| crystal | space group | functional | remark | result |
|---|---|---|---|---|
| TiTaV₂C₄ | C2/m, monoclinic | PET-OMat-S (machine-learned potential) | without LO-TO splitting | top zone-centre optical mode 706 cm-1 |
| Pd2PtCd2O8 | C2/m | DFT (r2SCAN) | - | ΔHf -0.8 eV atom⁻¹ |